{"formula": "tetragonal B5N2P2As", "sg": "#119", "xc": "GFN1-xTB (tight binding)", "bulk modulus [GPa]": 210}
{"formula": "CeOHI", "sg": "R-3m", "xc": "HSE06+D3(BJ)", "bulk modulus [GPa]": 55}
{"formula": "orthorhombic ordered In0.8Al0.2P", "sg": "#44", "xc": "PET-OMAD-S (machine-learned potential)", "bulk modulus [GPa]": 68}
{"formula": "orthorhombic palladium nickel boride PdNiB2", "sg": "#31", "xc": "PET-OMat-S (machine-learned potential)", "bulk modulus [GPa]": 217}
{"formula": "rhombohedral Rb3NbSe3Te", "sg": "#160", "xc": "PBEsol", "bulk modulus [GPa]": 15}
{"formula": "TiNbRu2", "sg": "Fm-3m", "xc": "PET-OMAD-S (machine-learned potential)", "bulk modulus [GPa]": 225}
{"formula": "monoclinic La2TeSeS", "sg": "#10", "xc": "HSE06+D3(BJ)", "bulk modulus [GPa]": 35}
{"formula": "tetragonal CaPd2Zn2 intermetallic", "sg": "#139", "xc": "PBEsol", "bulk modulus [GPa]": 86}
{"formula": "Ge3HfO8", "sg": "P2/m", "xc": "r²SCAN", "bulk modulus [GPa]": 246}
{"formula": "MgHg2ZnTeS3", "sg": "Cm", "xc": "PBEsol", "bulk modulus [GPa]": 56}
{"formula": "orthorhombic TaAu intermetallic", "sg": "#63", "xc": "HSE12s", "bulk modulus [GPa]": 196}
{"formula": "Al5P2As2Sb", "sg": "Imm2", "xc": "PET-OMAD-S (machine-learned potential)", "bulk modulus [GPa]": 68}
{"formula": "tetragonal PtSO4 (platinum(II) sulfate)", "sg": "#82", "xc": "PBEsol", "bulk modulus [GPa]": 64}
{"formula": "tetragonal Mg3Cu2Tl intermetallic", "sg": "#123", "xc": "HSE06", "bulk modulus [GPa]": 52}
{"formula": "rhombohedral Hg7S5Se2", "sg": "#160", "xc": "Stillinger-Weber (force field)", "bulk modulus [GPa]": 63}
{"formula": "hexagonal rubidium zinc antimonide RbZnSb", "sg": "#187", "xc": "PBEsol", "bulk modulus [GPa]": 27}
{"formula": "monoclinic ordered PbSe0.2Te0.8", "sg": "#12", "xc": "PET-OMat-S (machine-learned potential)", "bulk modulus [GPa]": 36}
{"formula": "monoclinic mercury zinc selenide HgZn2Se3", "sg": "#9", "xc": "PBEsol", "bulk modulus [GPa]": 60}
{"formula": "monoclinic potassium lanthanum yttrium telluride K3La2YTe6", "sg": "#12", "xc": "PBEsol", "bulk modulus [GPa]": 28}
{"formula": "trigonal ordered Mg0.5Hg0.5Te", "sg": "#156", "xc": "PET-MAD-S 1.6 (machine-learned potential)", "bulk modulus [GPa]": 37}
{"formula": "rhombohedral TeSeO6", "sg": "#148", "case": "1 + 1 superlattice", "xc": "PBEsol", "bulk modulus [GPa]": 113}
{"formula": "orthorhombic Cu2SnSeTe2", "sg": "#36", "xc": "PET-OMat-S (machine-learned potential)", "bulk modulus [GPa]": 48}
{"formula": "AlIn2Se2S2", "sg": "C2/m", "xc": "PBEsol", "bulk modulus [GPa]": 54}
{"formula": "trigonal cadmium mercury zinc telluride Cd3HgZn2Te6", "sg": "#156", "xc": "Stillinger-Weber (force field)", "bulk modulus [GPa]": 47}